Within hybrid DFT (HSE06), GeNbTa (No. 69) (ε = +2% along [001], all other strain components zero) is found to have an average DOS within approximately ±0.2 eV of the Fermi level of 0.490 states/eV per atom, an energy difference ΔE with respect to the unstrained lattice of 7.172 meV per atom and a uniaxial stress σ (positive in tension) of 6.808 GPa. Within HSE06+D3(BJ), ZrTe2 (R-3m) (+2.4% uniaxial strain along [11-20]) is found to have an average DOS within approximately ±0.2 eV of the Fermi level of 0.183 states/eV per atom, an avg. Fermi velocity vF of 5.637 10⁵ m/s, an energy difference ΔE with respect to the unstrained lattice of 3.864 meV per atom and a uniaxial stress σ (positive in tension) of 1.777 GPa. Within DFT-PBEsol, AlScZr2 (No. 123) is found to have an average DOS within approximately ±0.2 eV of the Fermi level of 0.944 states/eV per atom, a Voigt–Reuss–Hill shear modulus of 50.96 GPa, a VRH-averaged elastic modulus E of 129.2 GPa, a c11 of 142.5 GPa, a c12 of 74.39 GPa and a c13 of 66.35 GPa. Al2PdPt (No. 225) was studied in DFT (LDA), where its average DOS within approximately ±0.2 eV of the Fermi level equals 0.314 states/eV per atom and its avg. Fermi velocity vF equals 10.08 10⁵ m/s. Within DFT (r2SCAN), NScZr (No. 187) is found to have an average DOS within approximately ±0.2 eV of the Fermi level of 0.330 states/eV per atom. AuNi3 (No. 221) (constrained to the AuCu3 lattice) was studied in HISS, where its average DOS within approximately ±0.2 eV of the Fermi level equals 0.744 states/eV per atom, its spin polarization ratio near the Fermi energy equals -68.62 % and its max. atomic spin moment ms equals 0.906 μB. Within DFT (r2SCAN), GaRuSr2 (No. 160) (+1.5% isotropic strain within the (0001) plane) is found to have an average DOS within approximately ±0.2 eV of the Fermi level of 0.804 states/eV per atom, an avg. Fermi velocity vF of 3.821 10⁵ m/s, an energy difference ΔE with respect to the unstrained lattice of 4.995 meV per atom and a mean in-plane stress σ∥ (positive = tensile) of 1.532 GPa. Within hybrid DFT (HSE06), Bi2EuMn2 (No. 164) (remark: not the ground state) is found to have an average DOS within approximately ±0.2 eV of the Fermi level of 0.051 states/eV per atom, a spin polarization ratio near the Fermi energy of -48.54 %, a Voigt–Reuss–Hill shear modulus of 22.68 GPa, a VRH-averaged elastic modulus E of 56.86 GPa, a c11 of 72.46 GPa and a c12 of 26.20 GPa. As3Ba (No. 12) (-0.8% isotropic strain within the (001) plane) was studied in DFT (r2SCAN), where its average DOS within approximately ±0.2 eV of the Fermi level equals 0.062 states/eV per atom, its energy difference ΔE with respect to the unstrained lattice equals 0.919 meV per atom and its mean in-plane stress σ∥ (positive = tensile) equals -0.657 GPa. InTi3 (No. 139) (+1% uniaxial deformation along [001]) was studied in DFT (LDA), where its average DOS within approximately ±0.2 eV of the Fermi level equals 0.948 states/eV per atom, its avg. Fermi velocity vF equals 2.509 10⁵ m/s, its energy difference ΔE with respect to the unstrained lattice equals 0.368 meV per atom and its uniaxial stress σ (positive in tension) equals 1.301 GPa. Within rSCAN, TiMoAgAl (Pmmm) is found to have an average DOS within approximately ±0.2 eV of the Fermi level of 0.498 states/eV per atom and an avg. Fermi velocity vF of 3.315 10⁵ m/s. Pd2Si2Zr (No. 139) was studied in DFT (LDA), where its average DOS within approximately ±0.2 eV of the Fermi level equals 0.533 states/eV per atom. Within hybrid DFT (HSE06), RbRaF6 (Pm-3) is found to have an average DOS within approximately ±0.2 eV of the Fermi level of 0.914 states/eV per atom, a c11 of -30.61 GPa, a c12 of 58.78 GPa and a c44 of 13.66 GPa. Within hybrid DFT (HSE06), BiIn (No. 129) (shear strain of +1.5% between the [100] and [001] directions) is found to have an average DOS within approximately ±0.2 eV of the Fermi level of 0.211 states/eV per atom, an avg. Fermi velocity vF of 7.215 10⁵ m/s, an energy difference ΔE with respect to the unstrained lattice of 0.631 meV per atom and a tangential stress of 0.436 GPa. Within HSE03, Au3Zn (No. 65) is found to have an average DOS within approximately ±0.2 eV of the Fermi level of 0.265 states/eV per atom and an avg. Fermi velocity vF of 10.51 10⁵ m/s. BaCrF6 (No. 166) was studied in DFT (r2SCAN) (remark: doubtful: the run may have ended in a false, metastable or unconverged electronic or spin state), where its average DOS within approximately ±0.2 eV of the Fermi level equals 0.635 states/eV per atom and its spin polarization ratio near the Fermi energy equals 100 %.